GaN, complex formed by Mn incorporated on the Ga sublattice and In incorporated on the Ga sublattice, charge 0, spin 2, about Cs symmetry, nucleus: Mn with 4 N at 1.92 to 2.03 Å, part of the defect and with the most spin
functional: r2SCAN on HSE06 geometries
remark: transition-metal guests' couplings missed their lab check; the orbital term is left out, and may be large
isotropic ⁵⁵Mn hyperfine coupling a: -70.6 MHz
axial ⁵⁵Mn hyperfine coupling b (A∥ = a + 2b): 19.6 MHz

amorphous gallium zinc oxide with an atomic Ga:Zn ratio of 2:1, Ga atom (bonded to 5 O; 3.58 Å from the defect) at interstitial H (charge -1; as H on metal; nearest metals Ga at 1.5 Å, Ga at 3.3 Å, Zn at 3.3 Å, Ga at 3.3 Å and Ga at 3.4 Å)
functional: r²SCAN
remark: such values missed their lab check; a learned potential made the glass; usually not the lowest form at this charge; includes a lasting rearrangement of the glass
quadrupole coupling C_Q of ⁷¹Ga: 14.1 MHz
field-gradient asymmetry η: 0.87

alpha-Al2O3, Co at an interstitial site, charge 0, spin 1/2, about C1 symmetry, nucleus: Co with 4 O at 1.91 to 2.24 Å and 1 Al at 2.07 Å, part of the defect and with the most spin
functional: DD-PBE0 on HSE06 geometries
remark: transition-metal guests' couplings missed their lab check; this charge is never the stable one; the orbital term is left out, and may be large
isotropic ⁵⁹Co hyperfine coupling a: -616 MHz
axial ⁵⁹Co hyperfine coupling b (A∥ = a + 2b): -159 MHz

an N dangling bond (backed by two Si) near the interface of Si3N4 on the polar faces of Al0.25Ga0.75N, 4.8 Å into the amorphous Si3N4 from interface 2, the N face, (000-1), of Al0.25Ga0.75N against Si3N4, total charge 0, reaction: N-H + H′2 → N-H′ + HH′
functional: RPBE
remark: one path at one site in one model; not checked against measurements
reaction energy (final less initial state): 0.00 eV

Mg-doped Σ5 (210)[001] symmetric tilt grain boundary of bcc W, replacing W at the most open boundary site, coverage of one solute atom per 0.90 nm²
functional: r²SCAN
remark: this method missed its lab check
segregation energy from a substitutional site in bulk W (negative if bound): -0.90 eV

Si52N56H16 model of Si-rich a-SiN:H with 13% hydrogen content, one NH3 molecule
functional: transition-state theory on r2SCAN on r2SCAN+rVV10 geometries
remark: not checked against measurements; the glass is a bond-switching model; may hold only below about 10^5 Pa; for the intact gas, which may also react with the glass; uncertain by an order of magnitude or more; a real film may be far more permeable; in some cells the gas only turns or shifts at the saddle, or a lower path may be missing, or the gas reacts beyond the saddle, or one of the path's saddles is unconfirmed, so the barrier may be too low
log10 of the permeability in mol/(m s Pa) (dilute gas, 25 °C, median over 5 cells): -76.7

diffusion of N atoms along the Σ5 (210) symmetric tilt grain boundary ([001] tilt axis) in bcc Mo
functional: r²SCAN
remark: this method missed its lab check
migration barrier of the interstitial N (along [1-20]): 1.75 eV

zero-bias junction of FE Hf0.5Zr0.5O2(001) (Pca2_1) with Ti-terminated TiN(111) on both sides, 8 cation planes thick, ordered alloy, rock-salt TiN strained to fit the film, abrupt single-domain model, polarization counted from cubic fluorite, polarized from bottom to top, with one added O atom between cation planes 7 and 8 from the bottom, one per 79 Å², neutral cell, planes counted from the interface that the polarization points away from
functional: r2SCAN+rVV10
remark: not checked against measurements; the added atom left the layer that it was put in; the film became distorted at an interface
density of states at the Fermi level in cation plane 7: 0.058 per eV per cation
density of states at the Fermi level in cation plane 8: 0.33 per eV per cation

hexagonal La2O3 (P-3m1, #164), complex formed by Ge incorporated on the La sublattice and Ge incorporated on the La sublattice, charge +1, spin 1/2, about C1 symmetry, nucleus: O with 1 Ge at 1.87 Å and 5 La at 2.76 to 3.03 Å, 1.87 Å from the atom with the most spin
functional: PBEsol on HSE06 geometries
remark: this charge is never the stable one
isotropic ¹⁷O hyperfine coupling a: -42.6 MHz
axial ¹⁷O hyperfine coupling b (A∥ = a + 2b): -20.5 MHz
quadrupole coupling eQVzz/h of ¹⁷O: -4.26 MHz
net spin on the atom (in its Voronoi cell): 0.136 electrons

amorphous In-Ga oxide (In:Ga = 1:2), O atom (bonded to 1 In and 2 Ga; 2.92 Å from the defect) at interstitial H (charge +1; as a hydroxyl; nearest metals Ga at 2.5 Å, In at 2.6 Å, Ga at 2.7 Å, Ga at 2.8 Å and In at 3.2 Å)
functional: r²SCAN
remark: such values missed their lab check; a learned potential made the glass
quadrupole coupling C_Q of ¹⁷O: 5.05 MHz
field-gradient asymmetry η: 0.32

amorphous InGaZnO_x (In/Ga/Zn molar ratio 1/4/1), Ga atom (bonded to 5 O; 3.28 Å from the defect) at an O vacancy holding one H (charge -1; as H on metal; the missing O was bonded to 1 In, 2 Ga and 1 Zn; nearest metals Ga at 1.7 Å, Zn at 2.1 Å, In at 2.3 Å, Ga at 2.6 Å and Ga at 3.4 Å)
functional: LAK on r2SCAN geometries
remark: such values missed their lab check; a learned potential made the glass; metals trap two of the electrons, and in HSE06 such forms are almost never as stable as charge +1; includes a lasting rearrangement of the glass
quadrupole coupling C_Q of ⁷¹Ga: 16.3 MHz

amorphous InGaZnO_x (In/Ga/Zn molar ratio 2/1/2), O atom (neighbours In at 2.07 Å (which has 5 O), In at 2.08 Å (5 O), In at 2.09 Å (5 O)), pristine, quenched model 5, 1 eV broadening, energies calibrated against the measured ZnO peak
functional: LAK with a full core hole on r2SCAN geometries
remark: not checked against measurements; a learned potential made the glass
peak cross-section of the O K-edge absorption (1st of 4 peaks): 0.96 Mb
peak cross-section of the O K-edge absorption (2nd of 4 peaks): 0.71 Mb
peak cross-section of the O K-edge absorption (3rd of 4 peaks): 0.49 Mb
peak cross-section of the O K-edge absorption (4th of 4 peaks): 0.53 Mb